Within r2SCAN, pyrochlore lutetium stannate is found to have a static dielectric constant κ of 21.
CsAuSe2 [P4/mbm] was studied in r²SCAN+rVV10, where its static dielectric constant κ equals 9.
Within r2SCAN, lithium mercury oxide (Li2HgO2) [No. 139] is found to have a static dielectric constant κ of 5.
Within r2SCAN, tetragonal zirconium tetrafluoride is found to have a static dielectric constant κ of 11.
Within r2SCAN, monoclinic nickel diphosphide is found to have a static dielectric constant κ of 24.
Within r2SCAN, sodium tetrafluoroaurate [No. 140] is found to have a static dielectric constant κ of 5.
lithium hexafluoroaluminate [No. 148] was studied in PBEsol, where its static dielectric constant κ equals 8.
IrGeP [Pmn21] was studied in r²SCAN+rVV10, where its static dielectric constant κ equals 29.